Computed values

r2SCAN run on Ta2Cr4Ge3C3 (C2/c) finished: nearest neighbours (Cr–C) = 2.04 Å, nearest neighbours (Ta–C) = 2.14 Å, nearest neighbours (Cr–Ge) = 2.58 Å
r2SCAN run on Ni2IrSn4 (C2/m) finished: volume = 18.6 Å³/atom